Computed values

Crystal	System	Theory	Remark	Result
amorphous SiO2 with 4.1 OH/nm²	reaction O-H* + PCl3 → O-PCl2* + HCl, supercell area 1.45 nm², p_gas = 10 Pa	transition-state theory on ωB97M-V//r²SCAN+rVV10	r2SCAN+rVV10 missed its lab check on sticking probabilities; one patch of a glass that a learned potential made; the slab has a lower form	log10 of the net rate per site in s⁻¹ at 150 °C, for this reaction in the absence of competing ones -11.7; log10 of the net rate per site in s⁻¹ at 250 °C, for this reaction in the absence of competing ones -9.4; log10 of the net rate per site in s⁻¹ at 350 °C, for this reaction in the absence of competing ones -7.8; log10 of the net rate per site in s⁻¹ at 450 °C, for this reaction in the absence of competing ones -6.6
amorphous Si3N4 with surface densities of 4.3 NH2 and 4.3 NH per nm²	reaction RuO4 → RuO4* (in which the surface's Si-N bond parts) at a full inhibitor layer of hexafluoroacetylacetone (enol) (bound by Hhfac + NH2* → C5HO2F6* + NH3; 1.7 per nm²), less one molecule per cell,, supercell area 1.16 nm², p_gas = 10 Pa	transition-state theory on HSE06-D3(BJ)//r²SCAN+rVV10	not checked against measurements; a structure isn't fully relaxed; from a constrained structure, not a true saddle; its edge-sharing tetrahedra may be unusually reactive; one patch of a glass that a learned potential made; the final products' energy is unknown; the slab has a lower form; with estimated vibrations	log10 of the net rate per site in s⁻¹ at 150 °C, for this reaction in the absence of competing ones -24.6; log10 of the net rate per site in s⁻¹ at 250 °C, for this reaction in the absence of competing ones -19.8; log10 of the net rate per site in s⁻¹ at 350 °C, for this reaction in the absence of competing ones -16.4